{"compound": "clean TiN(100) surface", "system": "reaction [CH3S]* + Mo(CO)6 → [CH3S]Mo(CO)5* + CO at a full inhibitor layer of methanethiol (bound by MeSH → CH3S* + ½ H2; 6.2 per nm²), 1.78 nm² cell, gas at 10 Pa", "method": "transition-state theory on r2SCAN+rVV10", "remark": "not checked against measurements; from a constrained structure, not a true saddle; with estimated vibrations", "Arrhenius activation energy of the surface reaction starting from the adsorbed state at 250 °C [eV]": 1.62, "log10 of the prefactor of the reaction from the adsorbed state in s⁻¹ at 250 °C": 10.6, "log10 of the surface reaction rate constant relative to the adsorbed state, k in s⁻¹, T = 250 °C": -5.0, "log10 of the rate constant of the reverse reaction in s⁻¹ at 250 °C": 5.1, "log10 of the reaction probability per impingement at T = 250 °C": -18.4}
{"compound": "amorphous HfO2 with 6.7×10¹⁴ OH/cm²", "system": "reaction O-H* + HfCl4 → O-HfCl3* + HCl at a full inhibitor layer of phenylphosphonic acid (bound by PhPO3H2 + OH* → PC6H5O3* + H* + H2O; 3.3 per nm²), 1.19 nm² cell, gas at 10 Pa", "method": "transition-state theory on ωB97M-V//r2SCAN+rVV10", "remark": "not checked against measurements; an unconfirmed saddle; one patch of a glass that a learned potential made; with estimated vibrations", "Arrhenius activation energy of the surface reaction starting from the adsorbed state at 250 °C [eV]": 1.20, "log10 of the surface reaction rate constant relative to the adsorbed state, k in s⁻¹, T = 250 °C": 1.6, "log10 of the rate constant of the reverse reaction in s⁻¹ at 250 °C": 4.3, "log10 of the reaction probability per impingement at T = 250 °C": -3.8}
{"compound": "amorphous SiO2 with 4.1×10¹⁴ OH/cm²", "system": "reaction AlHMe2 → AlC2H6* + H* (AlHMe2 = hydridodimethylaluminium) at a full inhibitor layer of (dimethylamino)trimethylsilane (bound by SiMe3(NMe2) + H* → SiC3H9* + C2H7N; 2.8 per nm²), 1.45 nm² cell, gas at 10 Pa", "method": "transition-state theory on optB88-vdW//r2SCAN+rVV10", "remark": "not checked against measurements; one patch of a glass that a learned potential made; the slab has a lower form; with estimated vibrations", "Arrhenius activation energy of the surface reaction starting from the adsorbed state at 250 °C [eV]": 0.82, "log10 of the surface reaction rate constant relative to the adsorbed state, k in s⁻¹, T = 250 °C": 5.0, "log10 of the rate constant of the reverse reaction in s⁻¹ at 250 °C": -9.0, "log10 of the reaction probability per impingement at T = 250 °C": -7.4}